Computed values

At the LDA level, polar o-phase (Pca21) HfO2 containing uncompensated O vacancies at a site concentration of 4.69% (0 GPa, relaxed Hf32O61 supercell, single domain, 1-axis on the long axis, 3-axis on the polarization vector as defined from cubic fluorite) (remark: not checked against measurements) shows a stiffness matrix element C44 of 94 GPa, a stiffness matrix element C55 of 101 GPa and a stiffness matrix element C66 of 143 GPa.

At the LDA level, polar orthorhombic (Pca21) ZrO2 with Ti on 3.12% of the cation sites (stress-free, one quasi-random Zr31TiO64 cell, single domain, axis 1 the long one and 3 along the polarization as counted from fluorite) (remark: not checked against measurements) shows a stiffness matrix element C44 of 86 GPa, a stiffness matrix element C55 of 91 GPa and a stiffness matrix element C66 of 130 GPa.

According to r²SCAN+rVV10, polar Pca2₁ Hf0.5Zr0.5O2 with cation-site fractions of 6.25% Sc and 6.25% Ta (σ = 0, Hf14Zr14Sc2Ta2O64 SQS (one configuration), monodomain, direction 1 = longest axis, direction 3 = +P defined from the fluorite structure) (remark: not checked against measurements) has a stiffness matrix element C44 of 92 GPa, a stiffness matrix element C55 of 93 GPa and a stiffness matrix element C66 of 133 GPa.

According to LDA, Ca-doped polar orthorhombic ZrO2 (Pca2₁) with Ca on 3.12% of cation sites and charge-compensating vacancies on 1.56% of O sites ((111) film, 0% biaxial strain, Zr31CaO63 SQS cell, single domain, axis 1 = long axis, axis 3 ∥ P (fluorite reference)) (remark: not checked against measurements) has a stiffness matrix element C44 of 81 GPa, a stiffness matrix element C55 of 84 GPa and a stiffness matrix element C66 of 117 GPa.

At the LDA level, Pca2₁ HfO2 (ε_biax = +2%, (001) film, monodomain, axes: 1 long, 3 along P (P = 0 in fluorite)) (remark: not checked against measurements) shows a stiffness matrix element C44 of 93 GPa, a stiffness matrix element C55 of 88 GPa and a stiffness matrix element C66 of 125 GPa.

According to LDA, Er-doped polar orthorhombic Hf0.5Zr0.5O2 (Pca2₁) with Er on 18.8% of cation sites and charge-compensating vacancies on 4.69% of O sites (σ = 0, Hf13Zr13Er6O61 SQS (one configuration), monodomain, direction 1 = longest axis, direction 3 = +P defined from the fluorite structure) (remark: not checked against measurements; the polar phase is strongly distorted; a more distorted form of the stress-free polar phase is lower) has a stiffness matrix element C44 of 67 GPa, a stiffness matrix element C55 of 66 GPa and a stiffness matrix element C66 of 86 GPa.

At the r²SCAN+rVV10 level, the polar Pca2₁ phase of ZrO2 with 12.5 cat.% Ta and N on 6.25% of anion sites (σ = 0, Zr28Ta4O60N4 SQS (one configuration), monodomain, direction 1 = longest axis, direction 3 = +P defined from the fluorite structure) (remark: not checked against measurements) shows a stiffness matrix element C44 of 88 GPa, a stiffness matrix element C55 of 90 GPa and a stiffness matrix element C66 of 126 GPa.

At the r²SCAN level, Y-doped polar orthorhombic ZrO2 (Pca2₁) with Y on 12.5% of cation sites and charge-compensating vacancies on 3.12% of O sites ((001) film, +2% biaxial strain, Zr28Y4O62 SQS cell, single domain, axis 1 = long axis, axis 3 ∥ P (fluorite reference)) (remark: not checked against measurements; a more distorted form of the stress-free polar phase is lower) shows a stiffness matrix element C44 of 68 GPa, a stiffness matrix element C55 of 48 GPa and a stiffness matrix element C66 of 79 GPa.

According to r²SCAN+rVV10, Y,Sc-codoped polar orthorhombic (Pca2_1) ZrO2 with Y on 6.25% and Sc on 6.25% of the cation sites and compensating vacancies on 3.12% of the O sites (σ = 0, Zr28Y2Sc2O62 SQS (one configuration), monodomain, direction 1 = longest axis, direction 3 = +P defined from the fluorite structure) (remark: not checked against measurements; a more distorted form of the stress-free polar phase is lower) has a stiffness matrix element C44 of 71 GPa, a stiffness matrix element C55 of 66 GPa and a stiffness matrix element C66 of 97 GPa.

At the r²SCAN+rVV10 level, polar Pca2₁ Hf0.5Zr0.5O2 with cation-site fractions of 6.25% La and 6.25% Ta ((001) film, 0% biaxial strain, Hf14Zr14La2Ta2O64 SQS cell, single domain, axis 1 = long axis, axis 3 ∥ P (fluorite reference)) (remark: not checked against measurements) shows a stiffness matrix element C44 of 87 GPa, a stiffness matrix element C55 of 84 GPa and a stiffness matrix element C66 of 122 GPa.

According to LDA, Sr-doped polar orthorhombic Hf0.5Zr0.5O2 (Pca2₁) with Sr on 3.12% of cation sites and charge-compensating vacancies on 1.56% of O sites ((001) film, +3% biaxial strain, Zr16Hf15SrO63 SQS cell, single domain, axis 1 = long axis, axis 3 ∥ P (fluorite reference)) (remark: not checked against measurements) has a stiffness matrix element C44 of 80 GPa, a stiffness matrix element C55 of 62 GPa and a stiffness matrix element C66 of 93 GPa.

According to GGA-PBEsol, Gd,Sc-codoped polar orthorhombic (Pca2_1) Hf0.5Zr0.5O2 with Gd on 6.25% and Sc on 6.25% of the cation sites and compensating vacancies on 3.12% of the O sites (σ = 0, Hf14Zr14Gd2Sc2O62 SQS (one configuration), monodomain, direction 1 = longest axis, direction 3 = +P defined from the fluorite structure) (remark: not checked against measurements; the polar phase is strongly distorted) has a stiffness matrix element C44 of 63 GPa, a stiffness matrix element C55 of 51 GPa and a stiffness matrix element C66 of 84 GPa.